DFT results

According to SevenNet-0+D3(BJ) (machine-learned potential), GaAl3PSbAs2 [Amm2] (+1.2% biaxial strain in the (001) plane) has an energy relative to the unstrained cell of 1.768 meV/atom and a mean in-plane stress, positive in tension of 1.017 GPa.
According to DFT (PBEsol), 4H diamond (C) [P6_3/mmc] (+1.6% strain along the [0001] axis, no transverse cell relaxation) has a static dielectric constant of 5.9. Experiment gives unstrained C (diamond, Fd-3m) a static permittivity of 5.5.
At the r2SCAN+rVV10 level, SnGeSb8Te14 [P2/m] (remark: doubtful: the gap is so narrow that the bands may be crossed or inverted) shows a calculated smallest direct gap of 0.105 eV.
According to DFT (PBE), Sn2Ge3Se3Te2 [R3m] (-1.2% axial strain in the [010] direction) has an energy relative to the unstrained cell of 0.770 meV/atom and a uniaxial stress, positive in tension of -0.726 GPa.